DFT results

- CoCu2Al [R3m], (11-20) surface, 7.8 Å film: PBEsol net moment 0.3 μB per atom
- Mg2Co3Ga, (10-10) film, about 8 Å thick (on the ordered crystal's own axes), with Cu for the outermost Co: PBEsol net moment 0.4 μB per atom
- monoclinic F3KMn [P21/m], (100) facet, 8.8 Å thick film: HSE06 (remark: not the ground state) net moment 1.0 μB per atom
- hexagonal FeGa3Mg2 [P63/mmc], (10-10) facet, 9.0 Å thick film: LDA net moment 0.2 μB per atom
- orthorhombic Ni2PdRh2 [Immm]: HSE06 (remark: doubtful: the cell isn't fully relaxed) net moment 1.0 μB per atom
- trigonal CrF6InSn [P3], freestanding sheet, 1L: HSEsol net moment 0.3 μB per atom
- F4NiSr, (010)-cut slab, approximately 7 Å thick, indexed in the ordered unit cell, with H on the outermost F sites: r2SCAN net moment 0.3 μB per atom
- cubic CrIrTiZn [F-43m]: PBEsol net moment 0.7 μB per atom
- tetragonal CuFeHf2 [P4/mmm], (110) facet, 8.8 Å thick film: LDA net moment 0.0 μB per atom
- monoclinic LaNiO3 [C2/c], (010) facet, 5.4 Å thick film: PBEsol net moment 0.2 μB per atom
- monoclinic BaMoO8V2 [C2/m]: BEEF-vdW net moment 0.2 μB per atom
- orthorhombic MoO8TiV2 [Immm], (001) facet, 9.8 Å thick film: LDA net moment 0.2 μB per atom